| compound | space group | case | functional | remark | result | observed |
|---|---|---|---|---|---|---|
| MnFePd₂Ni₄ | Pmm2, #25 | substitutional silver impurity at the palladium site (Ag_Pd) (next to 2 Fe, 2 Mn, 6 Ni and 2 Pd), sublattice concentration 1/8 | PBEsol | - | lattice parameter a 3.631 Å; b lattice parameter 3.634 Å; unit-cell edge length c 7.264 Å; average bond length at the dopant site (12 nearest neighbors) 2.625 Å; ΔV/V (per-atom volumes) 0.477 % | - |
| Mo₂PtC | P-3m1, #164 | - | r2SCAN | - | lattice parameter a 2.911 Å; unit-cell edge length c 7.057 Å | - |
| Ti₄C₃Ge MAX phase | - | substitutional indium impurity at the germanium site (In_Ge), dopant: In, 25% | r2SCAN | - | lattice parameter a 3.094 Å; unit-cell edge length c 23.05 Å; average bond length at the dopant site (12 nearest neighbors) 3.058 Å; ΔV/V (per-atom volumes) 1.761 % | - |
| SrAu10Al2 | P-1 | Pt substituting for Au (next to 2 Al, 7 Au and 1 Sr), 1 in 20 | r2SCAN | - | lattice parameter a 5.522 Å; b lattice parameter 6.697 Å; unit-cell edge length c 7.731 Å; average bond length at the dopant site (10 nearest neighbors) 2.913 Å; ΔV/V (per-atom volumes) -0.496 % | - |
| CaTiF6 | R-3m | - | HSE06 | - | lattice parameter a 7.004 Å; unit-cell edge length c 6.950 Å; calculated density 3.407 g cm⁻³; nearest-neighbor distance averaged over all atoms 1.947 Å; average distance between Ca and its 12 nearest neighbours 2.670 Å | - |
| L21 HfCu₂Al | - | substitutional silver impurity at the copper site (Ag_Cu), sublattice concentration 1/16 | r2SCAN | - | lattice parameter a 6.188 Å; average bond length at the dopant site (8 nearest neighbors) 2.747 Å; ΔV/V (per-atom volumes) 1.352 % | - |
| D019 MoCo₃ | - | substitutional gallium impurity at the cobalt site (Ga_Co), sublattice concentration 1/18 | PBEsol | - | lattice parameter a 5.064 Å; unit-cell edge length c 4.053 Å; average bond length at the dopant site (12 nearest neighbors) 2.547 Å; ΔV/V (per-atom volumes) 1.325 % | - |
| KB3S5 | P1 | - | r2SCAN | - | lattice parameter a 5.478 Å; b lattice parameter 6.068 Å; unit-cell edge length c 6.215 Å | - |
| LuOH | R-3m, #166 | - | HSE06 | - | lattice parameter a 3.683 Å; unit-cell edge length c 18.10 Å; calculated density 8.996 g cm⁻³; nearest-neighbor distance averaged over all atoms 2.202 Å; average distance between H and its 10 nearest neighbours 2.448 Å | - |
| InTe | Fm-3m | I substituting for Te, 1 in 16 | r2SCAN | - | lattice parameter a 6.266 Å; average bond length at the dopant site (6 nearest neighbors) 3.252 Å; ΔV/V (per-atom volumes) 1.695 % | - |
| Na₃Pt₁₀Si₅ | R32, #155 | substitutional silver impurity at the platinum site (Ag_Pt) (site 1 of 3), sublattice concentration 1/20 | r2SCAN | - | lattice parameter a 10.26 Å; unit-cell edge length c 10.15 Å; average bond length at the dopant site (3 nearest neighbors) 2.693 Å; ΔV/V (per-atom volumes) 1.146 % | - |
| ZrTiO₄ (zirconium titanate) | P-42₁m, #113 | - | PBEsol | - | lattice parameter a 4.715 Å; unit-cell edge length c 6.191 Å; calculated density 4.902 g cm⁻³; nearest-neighbor distance averaged over all atoms 1.967 Å; minimum nearest-neighbour distance 1.936 Å | ZrTiO4 (orthorhombic, Pbcn): density 5.15 g/cm³ (theoretical density from unit cell) |
| YAlO₃ (yttrium orthoaluminate) | Pnma, #62 | substitutional palladium impurity at the aluminum site (Pd_Al), dopant: Pd, 12.5% | HSE06 | - | lattice parameter a 5.428 Å; b lattice parameter 7.372 Å; unit-cell edge length c 5.193 Å; average bond length at the dopant site (6 nearest neighbors) 2.050 Å; ΔV/V (per-atom volumes) 2.564 % | - |
| Zr5Sb3As | P63/mcm | - | r2SCAN | - | lattice parameter a 8.639 Å; unit-cell edge length c 5.936 Å | - |
| MnAu₃ | P6₃/mmc, #194 | - | PBEsol | not the ground state | lattice parameter a 5.686 Å; unit-cell edge length c 4.677 Å; calculated density 16.38 g cm⁻³; nearest-neighbor distance averaged over all atoms 2.816 Å; minimum nearest-neighbour distance 2.807 Å | - |
| InGaZnO₄ (IGZO) | R3m, #160 | substitutional iridium impurity at the indium site (Ir_In), sublattice concentration 1/7 | r2SCAN | - | lattice parameter a 3.302 Å; unit-cell edge length c 25.68 Å; average bond length at the dopant site (6 nearest neighbors) 2.084 Å; ΔV/V (per-atom volumes) -0.821 % | - |
| CuCdBi | F-43m, #216 | - | PBEsol | - | lattice parameter a 6.416 Å; calculated density 9.679 g cm⁻³; nearest-neighbor distance averaged over all atoms 2.778 Å; average distance between Cd and its 4 nearest neighbours 2.778 Å | - |
| Zn₂GeO₄ (zinc germanate) | R-3, #148 | - | r2SCAN | - | lattice parameter a 14.25 Å; unit-cell edge length c 9.515 Å | a = 14.233, c = 9.526 Å (undoped, XRD Rietveld refinement) |
| ZrCuGa | F-43m, #216 | substitutional hafnium impurity at the zirconium site (Hf_Zr), sublattice concentration 1/8 | r2SCAN | - | lattice parameter a 5.951 Å; average bond length at the dopant site (4 nearest neighbors) 2.567 Å; ΔV/V (per-atom volumes) -0.262 % | - |
| In₆AsSb₅ | C2, #5 | substitutional tin impurity at the arsenic site (Sn_As), sublattice concentration 1/4 | r2SCAN | - | lattice parameter a 6.499 Å; b lattice parameter 19.48 Å; unit-cell edge length c 6.495 Å; average bond length at the dopant site (4 nearest neighbors) 2.788 Å; ΔV/V (per-atom volumes) 0.494 % | - |
| NbCoSi | F-43m | - | r2SCAN | - | lattice parameter a 5.599 Å | - |
| InAl₃PSb₃ | Pm, #6 | - | HSE06 | - | lattice parameter a 7.450 Å; b lattice parameter 4.291 Å; unit-cell edge length c 7.492 Å; calculated density 4.352 g cm⁻³; nearest-neighbor distance averaged over all atoms 2.554 Å; average distance between P and its 4 nearest neighbours 2.513 Å | - |
| Ca₃MgO₄ | Cmmm, #65 | - | r2SCAN | - | lattice parameter a 6.617 Å; b lattice parameter 9.348 Å; unit-cell edge length c 3.309 Å; calculated density 3.384 g cm⁻³; nearest-neighbor distance averaged over all atoms 2.301 Å; average distance between O and its 6 nearest neighbours 2.340 Å | - |
| Ti₃In₂Se₆ | C2/m, #12 | substitutional tungsten impurity at the titanium site (W_Ti) (site 2 of 2), sublattice concentration 1/9 | PBEsol | - | lattice parameter a 6.108 Å; b lattice parameter 10.64 Å; unit-cell edge length c 7.957 Å; average bond length at the dopant site (6 nearest neighbors) 2.591 Å; ΔV/V (per-atom volumes) -0.356 % | - |